Calculated properties

Na2BF5 (I41/amd); AM05; computed E_g: 6.71 eV
VTiN (P4/nmm); HISS; volume per atom: 10.7 Å^3/atom
ZrMgBaSe4 (P4/nbm), biaxially strained by +2.4% in the (001) plane; DFT-HSE06; frequency of the lowest Γ-point optical mode (negative values denote imaginary frequencies): 36.99 cm⁻¹
Al2GaInN4 (P-42m), at a pressure of 5 GPa; SOGGA11-X; computed E_g: 5.25 eV